Ta(N(CH3)2)2(NH) adsorbed on N-terminated ε-TaN(10-11) was studied in optB88-vdW//rev-vdW-DF2 (remark: the same calculation in rev-vdW-DF2 missed its lab check), where its formation energy (reference phases: Ta(s), CH4(g), NH3(g), H2(g)) equals -1.35 eV.
Within rev-vdW-DF2, TiCl4 on the 0.5 ML threefold-O (2×1) precovered Mo(110) surface (molecularly adsorbed at 0.89 per nm²) (remark: partly dissociated, with a bond stretched by over 18%; at best metastable, as a reacted form is lower in r2SCAN+rVV10) is found to have a shortest bond length between an Ti atom of the adsorbate and an O atom of the surface of 2.04 Å.
Within r2SCAN+rVV10//rev-vdW-DF2, the reaction Ru(EtCp)(dmpd)* → Ru(EtCp)* + dmpd* on Ru(0001) precovered with 7.5 O per nm² (1.59 nm² cell, dmpd: 2,4-dimethylpentadienyl) (remark: the same calculation in rev-vdW-DF2 missed its lab check on clean surfaces' barriers; the path may rise further; only an estimate, as no saddle converged) is found to have an activation barrier relative to the adsorbed reactant of 2.42 eV and a transition-state energy relative to the gas-phase reactant of 0.64 eV.
Within HISS + one-dimensional multiphonon theory with HSE06 coupling, interstitial Au in beta-Si3N4 (space group P63/m) (net spin 1 μB at charge 0 and 0 μB at charge -1) (remark: such values missed their lab check badly, and real capture can be far faster) is found to have a direct multiphonon electron capture cross-section at 300 K, charge state 0 of 4.1e-21 cm².
Within optB88-vdW//rev-vdW-DF2, Al(CH3)2Cl2(a) → Al(CH3)2Cl(a) + Cl(a) on CoAl(110)-Al/Co (remark: this method puts whole depositions too far uphill; a bond is so stretched that an adsorbate may be little more than its pieces; a pose with a barely broken bond is lower) is found to have a surface reaction energy ΔE, each adsorbate in its own cell of 0.08 eV.
A surface O atom (bonded to 3 Mg, and to Ti of the adsorbate; 0.4 Å above the adsorbate-free surface's top heavy atom) beside intact adsorbed TiCl4 on hydroxylated MgO(111) surface with 13.1 bridging OH groups per nm² (adsorbed at an areal density of 1.09/nm²) was studied in HSE06 ΔSCF on r2SCAN+rVV10 geometries (remark: its lab check passed, but had no case like this; a bond of the surface opens), where its O 1s core-level binding energy (CLBE, from the surface's pre-adsorption vacuum level, aligned to one measured peak) equals 533.13 eV and its O 1s chemical shift referenced to the substrate's own O 1s line equals 1.04 eV.
the gas-phase reaction AsCl3 + NH3 → AsCl2(NH2) + HCl was studied in transition-state theory on ωB97M(2)//PBE0-D3(BJ) (remark: not checked against measurements; the barrier from the reactants' complex may be much higher), where its decadic logarithm of the rate per molecule (s⁻¹) at T = 200 °C with 100 Pa of the co-reactant equals -1.1, its decadic logarithm of the rate per molecule (s⁻¹) at T = 300 °C with 100 Pa of the co-reactant equals -0.4 and its decadic logarithm of the rate per molecule (s⁻¹) at T = 400 °C with 100 Pa of the co-reactant equals 0.1.
Within r2SCAN meta-GGA, an excess hydrogen atom in a-TiSi (in one cell, at the highest saddle of the easiest endless path, with nearby atoms Si 1.70, Ti 1.80, Ti 1.84 Å away) (remark: a learned potential made the glass) is found to have a Bader charge on H of -0.75 e, a partial atomic volume Ω_H (rough estimate) of 1.4 Å³ and a maximum atomic displacement in the host (occurring for Si) of 0.49 Å.
Within HSE06 (relaxed in HSE06), the H2O/2OH defect from one additional water molecule in a-InGaZnO4 (3 K/ps quench) (at a site beside a void where it rests at charge 0 as two hydroxyls, with O bonded to Zn at 1.94 Å, Zn at 2.10 Å, In at 2.24 Å, and O bonded to Zn at 2.13 Å, In at 2.23 Å, In at 2.26 Å, Fermi level at the conduction band minimum, against water vapour) (remark: a learned potential made the glass; not checked against measurements, and a related check on crystals missed; without dispersion; one site in one model) is found to have a formation energy in charge state 0 of -0.71 eV.
NbIr (space group #51) (r²SCAN geometry, b < c < a setting) was studied in r2SCAN + SOC + Boltzmann transport with a constant mean free path (remark: the same calculation in r2SCAN missed its lab check), where its apparent carrier density 1/(e·abs(⟨RH⟩)) at 295 K equals 7.82 ×10²² cm⁻³ and its μH/λ at 295 K (mean free path λ in nm) equals 0.917 cm² V⁻¹ s⁻¹.
loss of one H atom from adsorbed H2O to the surface, forming OH* and H*, on Si-terminated NiSi2(111) was studied in harmonic transition-state theory on r2SCAN+rVV10//rev-vdW-DF2 (remark: the same calculation in rev-vdW-DF2 missed its lab check on barriers), where its log10 of the forward rate coefficient in s⁻¹ at 200 °C equals 8.6, its log10 of the forward rate coefficient in s⁻¹ at 300 °C equals 9.2, its log10 of the forward rate coefficient in s⁻¹ at 400 °C equals 9.6, its log10 of the reverse reaction rate per site in s⁻¹ at unit coverages and 300 °C equals -3.0 and its common logarithm of the reaction probability per molecule striking the surface from the gas at 300 °C equals -3.1.
the gas-phase reaction ZnF2 → ZnF + F was studied in r2SCAN-D4//PBE0-D3(BJ), where its bond strength as the dissociation enthalpy at T = 298 K equals 494.9 kJ/mol.